crystal & theory & remark & directionally averaged hole effective mass (harmonic mean) [m₀] \\
\hline
cubic spinel CdIn2O4 & GGA-PBEsol & doubtful & 1.657 \\